With scalar-relativistic r²SCAN, we obtain for an isolated pair of neutral Re atoms (lowest electronic state found, the interaction energy over the bare nuclei's repulsion) (remark: not checked against measurements; lacks spin-orbit coupling, which matters here) a screening function at an interatomic distance of 1.8 Å of -2.27e-05 and a screening function at an interatomic distance of 2 Å of -7.38e-05.
With scalar-relativistic r²SCAN, we obtain for an isolated Mo⁰–Pd⁰ atom pair (lowest electronic state found, interaction energy divided by the bare nuclear Coulomb repulsion) (remark: not checked against measurements) a screening function at an interatomic distance of 0.7 Å of 0.0236, a screening function at an interatomic distance of 0.8 Å of 0.0157, a screening function at an interatomic distance of 0.9 Å of 0.0104, a screening function at an interatomic distance of 1 Å of 0.00696, a screening function at an interatomic distance of 1.1 Å of 0.00470 and a screening function at an interatomic distance of 1.2 Å of 0.00317.
Calculations on an isolated V⁰–Pd⁰ atom pair (lowest electronic state found, interaction energy divided by the bare nuclear Coulomb repulsion) with scalar-relativistic r²SCAN (remark: not checked against measurements) yield a screening function at an interatomic distance of 0.6 Å of 0.0389, a screening function at an interatomic distance of 0.7 Å of 0.0251 and a screening function at an interatomic distance of 0.8 Å of 0.0164.
With scalar-relativistic r²SCAN, we obtain for an isolated Na⁰–V⁰ atom pair (lowest electronic state found, interaction energy divided by the bare nuclear Coulomb repulsion) (remark: not checked against measurements) a screening function at an interatomic distance of 0.45 Å of 0.0945, a screening function at an interatomic distance of 0.5 Å of 0.0760 and a screening function at an interatomic distance of 0.6 Å of 0.0511.
With scalar-relativistic r²SCAN, we obtain for an isolated Sc⁰–Cs⁰ atom pair (lowest electronic state found, interaction energy divided by the bare nuclear Coulomb repulsion) (remark: not checked against measurements) a screening function at an interatomic distance of 1.2 Å of 0.00637, a screening function at an interatomic distance of 1.3 Å of 0.00488, a screening function at an interatomic distance of 1.4 Å of 0.00373, a screening function at an interatomic distance of 1.5 Å of 0.00284, a screening function at an interatomic distance of 1.6 Å of 0.00215 and a screening function at an interatomic distance of 1.8 Å of 0.00120.
Calculations on an isolated pair of neutral Fe and Zr atoms (lowest electronic state found, the interaction energy over the bare nuclei's repulsion) with scalar-relativistic r²SCAN (remark: not checked against measurements) yield a screening function at an interatomic distance of 0.25 Å of 0.177, a screening function at an interatomic distance of 0.3 Å of 0.139, a screening function at an interatomic distance of 0.35 Å of 0.108, a screening function at an interatomic distance of 0.4 Å of 0.0858, a screening function at an interatomic distance of 0.45 Å of 0.0692 and a screening function at an interatomic distance of 0.5 Å of 0.0561.
With scalar-relativistic r²SCAN, we obtain for an isolated He⁰–Ge⁰ atom pair (lowest electronic state found, interaction energy divided by the bare nuclear Coulomb repulsion) (remark: not checked against measurements) a screening function at an interatomic distance of 0.7 Å of 0.0411, a screening function at an interatomic distance of 0.8 Å of 0.0285, a screening function at an interatomic distance of 0.9 Å of 0.0196, a screening function at an interatomic distance of 1 Å of 0.0135, a screening function at an interatomic distance of 1.1 Å of 0.00941 and a screening function at an interatomic distance of 1.2 Å of 0.00659.
Calculations on an isolated pair of neutral Ga and Re atoms (lowest electronic state found, the interaction energy over the bare nuclei's repulsion) with scalar-relativistic r²SCAN (remark: not checked against measurements; lacks spin-orbit coupling, which matters here) yield a screening function at an interatomic distance of 1.6 Å of 0.000490, a screening function at an interatomic distance of 1.8 Å of 0.000138, a screening function at an interatomic distance of 2 Å of -2.99e-05 and a screening function at an interatomic distance of 2.2 Å of -9.52e-05.